Computed values

Within DFT (r2SCAN), ZnAl2GeAs4 (P-42m) is found to have a density of 4.49 g/cm³, an energy above competing phases of 24 meV/atom and a cohesive energy of 3.41 eV/atom.
Ge6 O14 Te1 (P2$_1$, No. 4) was studied in r²SCAN+rVV10, where its density equals 6.11 g/cm³ and its cohesive energy equals 4.92 eV/atom.
Within DFT (r2SCAN), KPaHf2N4 (R3m) is found to have a density of 9.94 g/cm³, an energy above competing phases of 109 meV/atom, a cohesive energy of 6.48 eV/atom and a states at Fermi level of 0.16 per eV per atom.
BaSnF6 (R-3) was studied in rev-vdW-DF2, where its density equals 5.20 g/cm³ and its energy above competing phases equals -101 meV/atom.
Within DFT (r2SCAN), Be1 F4 Hg1 (I4$_1$/amd, No. 141) is found to have a density of 6.29 g/cm³, an energy above competing phases of 18 meV/atom and a cohesive energy of 3.84 eV/atom.
Ge1 Hf1 (P2$_1$/m, No. 11) was studied in DFT (r2SCAN), where its density equals 11.49 g/cm³, its energy above competing phases equals 14 meV/atom, its cohesive energy equals 5.80 eV/atom and its states at Fermi level equals 0.25 per eV per atom.
Al1 Be1 Fe1 Nb1 (F-43m, No. 216) was studied in DFT (r2SCAN), where its density equals 6.17 g/cm³, its energy above competing phases equals 106 meV/atom and its cohesive energy equals 4.83 eV/atom.
P2 Ra2 S6 (R-3m, No. 166) was studied in r²SCAN+rVV10, where its density equals 4.56 g/cm³, its energy above competing phases equals 11 meV/atom and its cohesive energy equals 4.25 eV/atom.
Within DFT (r2SCAN), Fe1 Mn1 Sb1 (P4/nmm, No. 129) is found to have a density of 7.33 g/cm³, an energy above competing phases of 115 meV/atom, a cohesive energy of 3.52 eV/atom and a states at Fermi level of 0.08 per eV per atom.
Within r²SCAN+rVV10, Rh4PdCu4Zn7Ge2 (P4/mmm) is found to have a density of 9.77 g/cm³, an energy above competing phases of 42 meV/atom, a cohesive energy of 3.90 eV/atom and a states at Fermi level of 0.28 per eV per atom.
Within r²SCAN+rVV10, Ag1 Be1 Ga1 Te3 (P2$_1$2$_1$2$_1$, No. 19) is found to have a density of 5.56 g/cm³, an energy above competing phases of 60 meV/atom and a cohesive energy of 3.23 eV/atom.
Be3 Hg1 I6 (R-3, No. 148) was studied in r²SCAN+rVV10, where its density equals 4.76 g/cm³, its energy above competing phases equals 75 meV/atom and its cohesive energy equals 2.62 eV/atom.
Within DFT (r2SCAN), In2 Ti1 Zr1 (I4/mmm, No. 139) is found to have a density of 7.43 g/cm³, an energy above competing phases of 16 meV/atom, a cohesive energy of 4.14 eV/atom and a states at Fermi level of 0.59 per eV per atom.
Mg20 Sb13 (C2/m, No. 12) was studied in r²SCAN+rVV10, where its density equals 3.62 g/cm³, its energy above competing phases equals 103 meV/atom, its cohesive energy equals 2.58 eV/atom and its states at Fermi level equals 0.19 per eV per atom.
Within DFT (r2SCAN), K2SbOF5 (P21/m) is found to have a density of 3.73 g/cm³, an energy above competing phases of 19 meV/atom and a cohesive energy of 3.91 eV/atom.
Within DFT (r2SCAN), Ni20Sn3B6 (Fm-3m) is found to have a density of 8.95 g/cm³, a cohesive energy of 5.08 eV/atom and a states at Fermi level of 0.655 per eV per atom.
Mn4 N5 Ti1 (I4/m, No. 87) was studied in DFT (r2SCAN), where its density equals 5.95 g/cm³, its energy above competing phases equals 26 meV/atom, its cohesive energy equals 4.99 eV/atom and its states at Fermi level equals 0.33 per eV per atom.
Within r²SCAN+U, Mg1 Mo1 O3 (P-1, No. 2) is found to have a density of 5.10 g/cm³ and an energy above competing phases of 54 meV/atom.
Li1 N3 Ti2 (P-3m1, No. 164) was studied in DFT (r2SCAN), where its density equals 4.17 g/cm³ and its cohesive energy equals 5.82 eV/atom.
Au2 Ca6 Si9 (Fmmm, No. 69) was studied in DFT (r2SCAN), where its density equals 3.94 g/cm³, its energy above competing phases equals 32 meV/atom, its cohesive energy equals 4.21 eV/atom and its states at Fermi level equals 0.27 per eV per atom.
Ni1 O5 Sr2 Zn1 (P-62m, No. 189) was studied in r²SCAN+U, where its density equals 5.25 g/cm³ and its energy above competing phases equals 102 meV/atom.
C16 K7 Mo1 Na8 (Pm, No. 6) was studied in DFT (r2SCAN), where its density equals 2.10 g/cm³, its energy above competing phases equals 273 meV/atom and its cohesive energy equals 4.21 eV/atom.
Within DFT (r2SCAN), NaY3Si4 (Pmmn) is found to have a density of 3.77 g/cm³, an energy above competing phases of 16 meV/atom, a cohesive energy of 4.70 eV/atom and a states at Fermi level of 0.43 per eV per atom.
Within DFT (r2SCAN), RuIr2Ga4Sn (Pnn2) is found to have a density of 11.66 g/cm³, a cohesive energy of 4.81 eV/atom and a states at Fermi level of 0.035 per eV per atom.